## Mg2CrO4 (I4/mmm), on the lattice of Cd2CrO4
PBE results
magnetic moment: 0.28 μB/atom

## Mn$_2$Cu$_2$PAs (P4mm)
PBEsol results
magnetic moment: 0.00 μB/atom